First-principles data

With GGA-PBE, we obtain for hexagonal GaTaC2 (P63mc) (constrained to the GaVC2 lattice) (remark: without LO-TO splitting) a highest phonon wavenumber at q = 0 (without LO–TO splitting) of 895 cm^-1.